Computed values

| formula | space group | case | method | remark | result |
|---|---|---|---|---|---|
| adsorbate-free buckled-dimer Si(100)-p(2×2) surface | - | one impact of a neutral 5 eV Cl atom, incident along the normal, aimed at a point 0.1 Å from the highest Si atom, on a line that passes 0.10 Å from Si at the top and 1.82 Å from Si 1.4 Å below the top, slab at 0 K | r2SCAN molecular dynamics | not checked against measurements; one trajectory, not a mean | relaxed depth of the Cl that stays (below the host's highest atom, negative above it) -1.7 Å; number of the slab's bonds left broken (between the atoms that remain, after relaxing) 0.00 |
| TiSi₂(111) (Strukturbericht C54, Si termination) with S on one top-plane Si site | - | axes a < b < c | RPBE on rescaled rev-vdW-DF2 geometries | the same calculation in rev-vdW-DF2 missed its lab check on pure metals; the clean surface is partly reconstructed | ΔE for host + H₂S(g) → host with S replacing one Si + H₂(g) + Si(s) -0.89 eV; segregation energy ΔE_seg referenced to a like site 4.4 Å beneath the surface (negative values favour this site) -1.49 eV |
| α-cristobalite SiO₂(101) with an F coverage of 4.9 nm⁻² | - | ligand transfer F* + HI → I* + HF, which hands I to a top Si atom (originally bonded to 3 O and 1 F), 1.63 nm² cell | rev-vdW-DF2//r2SCAN+rVV10 | not checked against measurements | binding energy of the reactant on the surface before reaction (negative if bound) -0.20 eV; reaction energy ΔE = E(separated products) − E(separated reactants) 0.68 eV; reaction energy from the separated reactants to the adsorbed products, before desorption 0.52 eV; energy of the desorbed gaseous product relative to its adsorbed state 0.16 eV |
| cobalt monosilicide | P2₁3 | substitutional Mo on the Co site | PBEsol + defect scattering theory | not checked against measurements; only the initial slope, as a whole at.% may add far less | dilute-limit defect resistivity per at.% 660 μΩ cm per at.% |
| cubic yttrium(III) oxide | - | defect pair of interstitial H and substitutional N on the O site, charge 0 | r²SCAN | - | Bader charge on a single Y atom at 2.3 Å from the defect centre 2.16 e; average partial charge from Bader analysis of 2 yttrium atoms 2.4 Å away from the defect center 2.18 e; Bader charge on a single O atom at 2.6 Å from the defect centre -1.47 e; Bader charge on a single O atom at 2.9 Å from the defect centre -1.47 e; Bader charge on a single Y atom at 2.9 Å from the defect centre 2.20 e; Bader charge on a single O atom at 3.0 Å from the defect centre -1.47 e |
| bare Cu(100) slab | - | O atom (in ClMoO2; bonded to Mo, and to Cu of the surface) of reacted MoO2Cl2 (split into ClMoO2 (on Cu) and Cl (on Cu)), coverage 0.99 per nm² | r2SCAN on r2SCAN+rVV10 geometries | other products may be lower | initial-state Bader charge of O (no core hole) -0.89 e; Q_Bader of O (final state, incl. core-hole charge) -0.65 e; extra electrons in the adsorbate's Bader volumes with the core hole relative to the ground state (overestimate of charge transfer) 0.89 |
| amorphous InGaZnO4 | - | Zn atom (bonded to 4 O; 3.14 Å from the defect) at an O vacancy holding one H (charge +1; as H on metal; the missing O was bonded to 2 In and 2 Zn; nearest metals In at 2.0 Å, Zn at 2.2 Å, Zn at 2.2 Å, In at 2.6 Å and Zn at 3.2 Å) | r²SCAN | not checked against measurements; a learned potential made the glass; without the cell's charged background, about 0.2 eV higher per unit of positive charge; with the core hole its sign may differ | Zn 1s XPS binding energy shift (initial-state approximation) referenced to the mean of all Zn sites in the defect-free film 0.27 eV; initial-state chemical shift of the Zn 1s XPS binding energy from the same atom's defect-free value 0.11 eV |
| clean (001) face of HfO₂ in the monoclinic phase | - | surface Hf atom (bonded to 6 O; 0.9 Å below the adsorbate-free surface's top heavy atom) beside reacted H2S (split into SH (on Hf) and H (on O)), coverage 0.95 per nm² | HSE06 ΔSCF on r2SCAN+rVV10 geometries | its lab check passed, but had no case like this; the surface is metastable, as it has a lower form; its calibration, in a metal, may not carry over; other products may be lower; less sure for a transition metal in a compound | Hf 4f7/2 core-electron binding energy (CEBE) from the adsorbate-free substrate's vacuum level on a scale anchored to one measured line 22.16 eV |
| Rh | Fm-3m | Nb migration by the vacancy mechanism, path: the lowest for long-range travel, on Rh's site, paired with a vacancy of Rh | GGA-PBEsol | a rival form or path lies close; this method missed its lab check | lowest eigenvalue of the saddle-point elastic dipole tensor relative to the orientation-averaged ground state (positive for lattice expansion) -1.9 eV; intermediate principal value of the saddle-point elastic dipole tensor relative to the orientation-averaged ground state (positive = expansive) 3.1 eV; largest principal value of the saddle-point elastic dipole tensor relative to the orientationally averaged ground-state dipole tensor (positive for lattice expansion) 14.5 eV |
| HfSi | Pnma | (001) surface, outer planes as cut: Si/Hf/Hf/Si at depths of 0.0/0.1/1.4/1.5 Å, axes: 6.9 × 3.8 × 5.2 Å | rev-vdW-DF2 | not checked against measurements | E_surf 2.54 J/m² |
| gaseous SiCpH2 | - | name: (cyclopentadienyl)dihydridosilicon | ωB97X-D3(BJ) | - | charge on the Si atom from Hirshfeld population analysis (HPA) 0.22 e; q_Hirshfeld(Cp) -0.07 e; Hirshfeld charge of each terminal hydrogen attached directly to the central silicon -0.08 e; Hirshfeld Nα − Nβ for the Si atom 0.77; Hirshfeld ρ_spin(Cp) 0.13; Hirshfeld atomic spin population of each lone hydrogen atom on the central silicon 0.05 |
| OH on Ir(111) with 1.9 preadsorbed MeCp ligands per nm² | - | 1.61 nm² cell | rev-vdW-DF2 | this method missed its lab check on clean surfaces; the clean surface's cell may differ in width | change in adsorption energy relative to the clean surface (positive = weaker binding) -0.09 eV |